Simulation summary

r2SCAN run on TlSe-type TlInS2 [I4/mcm], neutral In vacancy finished: change of the net moment by a vacancy = 0.00 μB
r2SCAN+rVV10 run on zinc-blende gallium arsenide [F-43m, #216], neutral missing Ga atom (v(Ga)) finished: change of the net moment by a vacancy = 0.00 μB
r2SCAN run on Ta5Ge3 [I4/mcm], neutral Ta vacancy finished: change of the net moment by a vacancy = 0.00 μB
r2SCAN run on Li2SrSiS4 [I-42m, #121], neutral missing S atom (v(S)) finished: change of the net moment by a vacancy = 0.00 μB
r2SCAN+rVV10 run on AgIn5Se8 [P-42m, #111], neutral missing In atom (v(In)) finished: change of the net moment by a vacancy = 0.00 μB
r2SCAN+rVV10 run on CdAlSbTe [R3m, #160], neutral missing Al atom (v(Al)) finished: change of the net moment by a vacancy = 2.56 μB
r2SCAN run on defect chalcopyrite cadmium gallium selenide, neutral missing Ga atom (v(Ga)) finished: change of the net moment by a vacancy = 1 μB
r2SCAN+rVV10 run on Rb2PdSe2 [Immm], neutral Se vacancy finished: change of the net moment by a vacancy = 0.00 μB
r2SCAN+U run on βII-lithium cobalt silicate, neutral missing O atom (v(O)) finished: change of the net moment by a vacancy = 0.00 μB
r2SCAN run on LaPt3Al2 [P6/mmm, #191], neutral missing Al atom (v(Al)) finished: change of the net moment by a vacancy = 0.00 μB
r2SCAN+rVV10 run on Cd2ZnSe2S [Cmc21], neutral Se vacancy finished: change of the net moment by a vacancy = 0.00 μB
r2SCAN+U run on Na2Zn11Mo12O48 [P1, #1], neutral missing Zn atom (v(Zn)) finished: change of the net moment by a vacancy = 0.00 μB